- a-InGaZnO$_{4}$ (low density, 5.24 g/cc), O atom (bonded to 1 In, 1 Ga and 1 Zn; 3.23 Å from the defect) at an O vacancy holding one H (charge +1; as H on metal; the missing O was bonded to 2 In and 2 Zn; nearest metals In at 2.0 Å, Zn at 2.2 Å, In at 2.2 Å, Zn at 2.3 Å and Ga at 3.4 Å): HSE06 on r²SCAN geometries (remark: such values missed their lab check; a learned potential made the glass; the sign means little, as η is near 1) quadrupole coupling C_Q of ¹⁷O 3.09 MHz